- Si(100)-2×1:Cl, with a single Cl on every dimer atom, reaction Cl* + Si3H8 → SiH3* + SiH2(SiH3)Cl, slab cell with a surface area of 1.18 nm²: optB88-vdW//r2SCAN+rVV10 (remark: r2SCAN+rVV10 missed its lab check on barriers; a higher saddle may lie on the way; a lower path may exist; other bonds change too; the saddle covers only part of the step) activation barrier (from the adsorbed state) 1.60 eV, transition-state energy (relative to the separated reactants) 1.13 eV
- clean TiN (100) facet, reaction Ir(acac)3 → IrC5H7O2* + C5H7O2* + C5H7O2* (in which further bonds part too; Ir(acac)3 = tris(acetylacetonato)iridium), slab cell with a surface area of 1.78 nm²: optB88-vdW//r2SCAN+rVV10 (remark: r2SCAN+rVV10 missed its lab check on barriers; a structure isn't fully relaxed; the adsorbed molecule has a nearly broken bond) activation barrier (from the adsorbed state) 0.16 eV
- W (110), bare, reaction [C4H9S]* + ZrCl4 → Cl* + [C4H9S]ZrCl3* at a full inhibitor layer of butanethiol (bound by BuSH → C4H9S* + ½ H2; 6.1 per nm²), less one molecule per cell,, 10 Pa gas pressure, 1.48 nm² cell: transition-state theory on rev-vdW-DF2//r2SCAN+rVV10 (remark: not checked against measurements; from a constrained structure, not a true saddle; the reference layer relaxed to a lower form; the top may be a constrained point on the way into the layer; with estimated vibrations) Arrhenius activation energy of the reaction from the adsorbed state (250 °C) 1.08 eV, log10 of the rate constant of the reaction from the adsorbed state in s⁻¹ (250 °C) 1.8, log10 of the reverse rate constant in s⁻¹ (250 °C) -4.7, log10 of the reaction probability per collision (250 °C) -11.8
- Mo (110), bare, reaction C11H19O2* + H2 → Hthd + H* at a full inhibitor layer of 2,2,6,6-tetramethyl-3,5-heptanedione (enol) (bound by Hthd → C11H19O2* + ½ H2; 1.3 per nm²), slab cell with a surface area of 1.54 nm²: optB88-vdW//r2SCAN+rVV10 (remark: r2SCAN+rVV10 missed its lab check on layers' densities and losses; a higher saddle may lie on the way) transition-state energy (relative to the separated reactants) 0.84 eV, largest barrier from a minimum on the path itself 1.43 eV
- wurtzite CoO(0001) with 5.7 bridging OH per nm² (a model of cobalt's native oxide), carrying the product of MoO2Cl2 → MoO2Cl* + Cl*, reaction MoO2Cl* + H2 → MoHOCl(OH)*, slab cell with a surface area of 1.40 nm²: r2SCAN+rVV10 (remark: other bonds change too) Bader charge of the reacting Mo atom at the transition state 2.43 e, Bader charge of the reacting O atom at the transition state -1.09 e
- amorphous SiO2 surface bearing 4.1 OH groups per nm², MoCl5 adsorbed on a full inhibitor layer of (dimethylamino)dimethyl(3,3,3-trifluoropropyl)silane (bound by SiMe2(C2H4CF3)(NMe2) + H* → SiC5H10F3* + C2H7N; 2.1 per nm²), less one molecule per cell,, slab cell with a surface area of 1.45 nm²: r2SCAN+rVV10 (remark: not checked against measurements; one patch of a glass that a learned potential made; the slab has a lower form) molecular adsorption energy (negative if bound) -0.89 eV
- amino-functionalized HfO2(001) (monoclinic phase, μ-NH2 coverage 3.8/nm², μ-OH coverage 3.8/nm²), reaction N-H* + MoO2Cl2 → N-MoO2Cl* + HCl, 10 Pa gas pressure, 1.06 nm² cell: transition-state theory on r2SCAN+rVV10 (remark: not checked against measurements; the slab has a lower form) Arrhenius activation energy of desorption of the gaseous product (250 °C) 0.58 eV, log10 of the prefactor of desorption of the gaseous product in s⁻¹ (250 °C) 15.7, log10 of the rate constant of desorption of the gaseous product in s⁻¹ (250 °C) 10.0
- bare TiSi2(001) in the C54 phase, reaction Hf(MeCp)2Me2 → Hf(MeCp)2Me* + Me* (Hf(MeCp)2Me2 = dimethylbis(methylcyclopentadienyl)hafnium), slab cell with a surface area of 1.57 nm²: rev-vdW-DF2//r2SCAN+rVV10 (remark: r2SCAN+rVV10 missed its lab check on barriers; includes a rearrangement of the surface; its electronic state is in doubt; the saddle may be that of another motion; the slab has a lower form) activation barrier (from the adsorbed state) 0.36 eV
- wurtzite ZnO(0001) surface hydroxylated with 5.6 OH/nm² at bridging sites, tetrakis(dimethylamido)hafnium adsorbed on a full inhibitor layer of aniline (bound by aniline + OH* → C6H6N* + H2O; 4.9 per nm²), 10 Pa gas pressure, 1.44 nm² cell: transition-state theory on rev-vdW-DF2//r2SCAN+rVV10 (remark: not checked against measurements; the polar slab has an unscreened field; with estimated vibrations) log10 of the equilibrium fractional coverage by the intact molecule, ignoring reactions (250 °C) -10.4
- native-oxide model for ruthenium consisting of a disordered RuO2 layer on Ru(0001) with 3.8 OH per square nanometre, HfCl4 adsorbed on a full inhibitor layer of butanethiol (bound by BuSH + OH* → C4H9S* + H2O; 3.8 per nm²), less one molecule per cell,, 10 Pa gas pressure, 1.57 nm² cell: transition-state theory on rev-vdW-DF2//r2SCAN+rVV10 (remark: not checked against measurements; its electronic state is in doubt; one patch of a glass that a learned potential made; the reference layer relaxed to a lower form; with estimated vibrations) log10 of the equilibrium fractional coverage by the intact molecule, ignoring reactions (250 °C) -1.9
- bare Ru(0001), bis(hexafluoroacetylacetonato)copper adsorbed, 1.57 nm² cell, gas at 10 Pa: transition-state theory on r2SCAN+rVV10 (remark: crowded by its periodic images; the adsorbed molecule has a nearly broken bond) log10 of the equilibrium fractional coverage by the intact molecule, ignoring reactions (250 °C) 0.0
- amorphous TiO2 surface bearing 4.1 OH groups per nm², Mo(C6H6)2 adsorbed, slab cell with a surface area of 1.46 nm²: transition-state theory on HSE06-D3(BJ)//r2SCAN+rVV10 (remark: not checked against measurements; a structure isn't fully relaxed; an electron probably moves on adsorption; one patch of a glass that a learned potential made; the adsorbed molecule is an ion) Arrhenius activation energy of molecular desorption (250 °C) 1.13 eV, log10 of the rate constant of molecular desorption in s⁻¹ (150 °C) 3.0, log10 of the rate constant of molecular desorption in s⁻¹ (250 °C) 5.6, log10 of the rate constant of molecular desorption in s⁻¹ (350 °C) 7.4, log10 of the rate constant of molecular desorption in s⁻¹ (450 °C) 8.6